Simulation summary

According to DFT (r2SCAN), N substituting for O (next to 1 Hf and 2 W) in HfW2TiO8 in Cmmm (1 in 16) has a lattice parameter along the a axis of 6.675 angstrom, a lattice constant b of 6.896 angstrom, a lattice constant c of 5.924 angstrom, a mean dopant-site bond length (CN = 3) of 2.049 angstrom and a change in average atomic volume of 0.070 %.
At the rev-vdW-DF2 level, a sheet of WMoO6 in Pmn21 (1 layer) (remark: doubtful) shows an electron affinity of 7.24 eV.
At the rigid-ion Morse (force field) level, GeMgO6SnZn in R3 shows an elastic stiffness coefficient c44 of 49.80 GPa, a highest Γ-point phonon frequency of the simulation cell of 807.9 cm⁻¹, a ΔH_mix relative to MgZnGe2O6 (R3) and MgZnSn2O6 (R3) of 7.770 meV per atom, a Hill-averaged Poisson ratio of 0.302, a longitudinal sound speed in the polycrystalline material of 6.618 km s⁻¹ and a transverse acoustic velocity vT in polycrystalline form of 3.527 km s⁻¹.
At the r2SCAN+D3(BJ) level, substitutional Al on the Sn site in F4Sn in I4/mmm (site fraction 1/5) shows a total magnetic moment per cell of 1 μB and a largest on-site spin moment of 0.258 μB.
According to DFT-PBEsol, the (10-10) surface of GaInN2 in R-3m (3.6 Å thick film) has a surface energy σ of 1.72 J/m^2.
According to DFT-PBE, IrSi4Ti3 in Pmc2_1 has a lattice parameter along the a axis of 3.798 angstrom, a lattice constant b of 9.768 angstrom and a lattice constant c of 6.275 angstrom.
At the DFT-PBE level, the (110) surface of CHfN2Zr2 in I4mm (9.2 Å thick film) shows a D(E) averaged from about 0.2 eV below to about 0.2 eV above EF of 0.203 states/eV per atom.
At the PET-MAD-S 1.6 (machine-learned potential) level, Ru2TaV in P4/mmm shows an E_f of -0.33 eV/atom.